Within r2SCAN + T-matrix, Nb replacing C (Nb_C) in 4H-SiC (4H structure, niobium off-center at the quasicubic carbon site, in the +1 charge state) (remark: not checked against measurements; the defect's scattering is probably a little low; a weak resonance can come from the cell's size) is found to have a phonon frequency at the scattering resonance of 3.9 THz.
Within PBEsol (partly with r2SCAN force constants) + T-matrix, Ce on Al's site in wurtzite AlN [P63mc] (charge +1) (remark: not checked against measurements; the defect's scattering is probably a little low; a weak resonance can come from the cell's size) is found to have a phonon frequency at the scattering resonance of 2.4 THz.
Interstitial B (B_i) in C [Fd-3m, No. 227] (in the q = +1 charge state) was studied in HSE06 (partly with r2SCAN force constants) + T-matrix (remark: not checked against measurements; from a small supercell, whose images affect the defect strongly), where its phonon frequency at the scattering resonance equals 7.4 THz.
Within PBEsol (partly with r2SCAN force constants) + T-matrix, B on Si's site in diamond cubic Si [Fd-3m] (charge -1) (remark: not checked against measurements) is found to have a phonon frequency at the scattering resonance of 6.4 THz.
Sr on Ga's site in zinc-blende GaAs [F-43m] (charge -1, Sr relaxed off the site) was studied in HSE06 (partly with r2SCAN force constants) + T-matrix (remark: not checked against measurements; the defect's scattering is probably a little low; a weak resonance can come from the cell's size; from a small supercell, whose images affect the defect strongly), where its phonon frequency at the scattering resonance equals 1.1 THz.